{"formula": "Pb2ZrTiO6", "sg": "R3m", "xc": "DFT-LDA", "hole effective mass (harmonic mean over directions) [m_0]": 0.621}
{"formula": "thenardite (Na2SO4)", "sg": "Fddd", "case": "-1.5% biaxial strain in the (001) plane", "xc": "GGA-PBEsol", "remark": "doubtful", "hole effective mass (harmonic mean over directions) [m_0]": 3.850}
{"formula": "LaOI", "sg": "P4/nmm", "xc": "PBE+D3(BJ)", "hole effective mass (harmonic mean over directions) [m_0]": 0.675}
{"formula": "Sb2Te3", "sg": "Pnma", "case": "-2.4% uniaxial strain along [001]", "xc": "optB88-vdW", "remark": "doubtful: the gap is so narrow that the bands may be inverted", "hole effective mass (harmonic mean over directions) [m_0]": 0.610, "observed": "unstrained Sb2Te3 (R-3m): hole mass 0.34 m_e (300 K)"}
{"formula": "H2PbCr2As2O10", "sg": "C2/m, #12", "xc": "DFT-LDA", "remark": "doubtful", "hole effective mass (harmonic mean over directions) [m_0]": 6.293}
{"formula": "Li2Cs2SiO4", "sg": "P-1, #2", "case": "-1.2% (100) biaxial strain", "xc": "GGA-PBE", "hole effective mass (harmonic mean over directions) [m_0]": 4.118, "strain energy per atom [meV/atom]": 1.335, "mean in-plane stress (negative in compression) [GPa]": -0.895}
{"formula": "ordered GeSe0.5Te0.5", "case": "2D sheet, uniaxial strain εyy = -1%, y in-plane and ⊥ shortest lattice vector", "xc": "rev-vdW-DF2", "hole effective mass (harmonic mean over directions) [m_0]": 0.119, "strain energy per atom [meV/atom]": 0.271, "σ2D (uniaxial, tensile positive) [N/m]": -0.505}
{"formula": "AlInYN3", "sg": "Imm2, #44", "xc": "DFT-LDA", "hole effective mass (harmonic mean over directions) [m_0]": 0.462}